Q: What does SCAN give for Hf3WO8 in P-4m2?
A: The theoretical band gap is 0.00 eV.

Task: estimate the SCAN0 result for C2HCl5 in Pnma.
Answer: theoretical band gap 7.17 eV

Task: estimate the WC result for Li6UO6 in R-3.
Answer: theoretical band gap 2.22 eV

Q: What does DFT (r2SCAN) give for BeAs2 in C2/c?
A: The theoretical band gap is 0.62 eV.

Q: What does DFT-PBEsol give for ordered ZnS0.25Se0.75 in Pmn21?
A: The theoretical band gap is 1.47 eV.

Q: What does hybrid DFT (HSE06) give for Sr4Ti4O11 in Amm2?
A: The theoretical band gap is 0.00 eV.

Q: What does DFT-PBEsol give for Yb2O2S in P-3m1 (at 3 GPa) (remark: 4f levels left out)?
A: The theoretical band gap is 3.02 eV.

Task: estimate the mBEEF result for Cs2MnF6 in P-3m1 (under biaxial strain of +2% in the (0001) plane).
Answer: theoretical band gap 3.73 eV

Q: What does GW (G₀W₀@PBEsol) give for chalcopyrite AgAlS2 in I-42d (strained +4.5% in shear between [110] and [001])?
A: The theoretical band gap is 2.99 eV.
Experimentally, unstrained AgAlS2 (chalcopyrite, I-42d) has a band gap of 3.13 eV.

Task: estimate the hybrid DFT (HSE06) result for a sheet of Sn2SeTe (+1% biaxial strain in its plane).
Answer: theoretical band gap 1.35 eV

Q: What does hybrid DFT (HSE06) give for InPbSb in P63mc (+1.5% biaxial strain in the (0001) plane)?
A: The theoretical band gap is 0.00 eV.

Q: What does DFT-PBEsol give for PdCo2Sn4 in C2/m?
A: The theoretical band gap is 0.00 eV.

Q: What does hybrid DFT (HSE06) give for α2-Ti3Al ((11-20) in-plane biaxial strain of +1%, no out-of-plane cell relaxation)?
A: The theoretical band gap is 0.00 eV.
Experiment gives unstrained Ti3Al (P63/mmc) a band gap of 0 eV (metallic, no gap).

Q: What does evGW0@r2SCAN give for CaNa2I4 in C2/m?
A: The theoretical band gap is 6.14 eV.

Q: What does DFT-PBEsol give for RbErS2 in R-3m (ε_[1-100] = -1%, uniaxial)?
A: The theoretical band gap is 0.00 eV.

Q: What does HSE06@PBE give for GeClI in Pnma?
A: The theoretical band gap is 3.21 eV.

Task: estimate the DFT (r2SCAN) result for In2Al3N4P in I-4m2.
Answer: theoretical band gap 0.00 eV

Q: What does revTPSS give for HfSnPt2Se8 in P2/m?
A: The theoretical band gap is 0.33 eV.

Task: estimate the hybrid DFT (HSE06) result for rhombohedral Lu6MoO12 in R-3 (on the lattice of Y6MoO12).
Answer: theoretical band gap 3.72 eV

Q: What does DFT (r2SCAN) give for CdGaSbSe in R3m?
A: The theoretical band gap is 0.56 eV.

Q: What does DFT-PBEsol give for Fe4CoMn3 in P4/mmm (remark: doubtful)?
A: The theoretical band gap is 0.00 eV.

Task: estimate the HSE06+D3(BJ) result for C4H9NO2Se in P-1 (ε_[010] = +0.5%, uniaxial).
Answer: theoretical band gap 5.11 eV

Q: What does DFT (r2SCAN) give for Sn4C5 in C2/m?
A: The theoretical band gap is 0.00 eV.

Q: What does HISS give for CoC4N2H4Br2 in Cmmm?
A: The theoretical band gap is 2.36 eV.

Task: estimate the DFT-PBEsol result for HfCoGa2 in Cmcm (under biaxial strain of +1% in the (100) plane).
Answer: theoretical band gap 0.00 eV

Task: estimate the TASK result for Ti2WSi3C6 in P3m1 (constrained to the Hf2WSi3C6 lattice).
Answer: theoretical band gap 0.00 eV

Q: What does hybrid DFT (HSE06) give for ordered ZnSe0.5Te0.5 in R3m (R3m chemical order, 12% hetero-pairs)?
A: The theoretical band gap is 1.39 eV.
As measured, ZnSe0.5Te0.5 (alloy, F-43m) has a band gap of 2.12 eV.

Task: estimate the hybrid DFT (HSE06) result for ordered Rb0.5Na2.5As in P3m1.
Answer: theoretical band gap 0.46 eV

Task: estimate the DFT-PBEsol result for SrMgAg2In2 in P-3m1.
Answer: theoretical band gap 0.00 eV

Q: What does DFT (r2SCAN) give for Co10CuNi in Cm?
A: The theoretical band gap is 0.00 eV.

Q: What does hybrid DFT (HSE06) give for In2Al4Sb3As3 in P3m1 (constrained to the Ga2Al4Sb3As3 lattice)?
A: The theoretical band gap is 0.43 eV.

Task: estimate the hybrid DFT (HSE06) result for LuBrClI in P-1 (constrained to the LaBrClI lattice).
Answer: theoretical band gap 3.67 eV